DFT results

Compound & Space group & System & Theory & Mean density of states in a window of roughly ±0.4 eV centred on EF [states/eV per atom] \\
\hline
tetragonal Sn3CuO4 & P4mm, no. 99 & Al atom occupying a Sn lattice site (Al_Sn) (site 1 of 3), doped with 16.7% aluminum & LDA & 0.128 \\